At the DFT (r2SCAN) level, RbInSe (space group Cmcm) (+2% axial strain in the [010] direction) shows a length of lattice vector a of 4.102 angstrom, a unit cell dimension b of 18.73 angstrom, a lattice parameter c of 5.355 angstrom, a mass density of 4.509 g/cm3, an avg. NN distance rNN of 3.003 angstrom and a shortest Rb–X distance (X in the first shell) of 3.464 angstrom.
At the AM05 level, Ba₂FeLi (space group R3m) (remark: not the ground state; doubtful: it includes the strain energy of another functional's geometry) shows a ΔEf of 0.55 eV atom⁻¹.
According to DFT (r2SCAN), Ba₄MgSe₅ (space group R3̄m) has a frequency of the lowest Γ-point optical mode (negative values denote imaginary frequencies) of 38.79 1/cm.
At the DFT (r2SCAN) level, Ga₄AlPAs₄ (space group R3m) (-0.75% equibiaxial strain in (0001)) (remark: without LO-TO splitting) shows a highest phonon wavenumber at q = 0 (without LO–TO splitting) of 439 1/cm.